Al2O3: α-Al2O3 with 1 O and 4 H added, in charge state +2, structure 9035f6 was studied in PBEsol, where its E − E_start equals -2.10 eV.
Mg₃Rh₈In₄Sn₃ (Cmmm) was studied in DFT-r2SCAN, where its E_form equals -0.53 eV per atom.
RaAl₂Ge₂ (P3̄m1) was studied in DFT-r2SCAN, where its volume equals 25.9 Å³/atom.
RbIF₄ (I4/mcm) was studied in DFT-HSE06, where its theoretical min. direct gap equals 4.59 eV.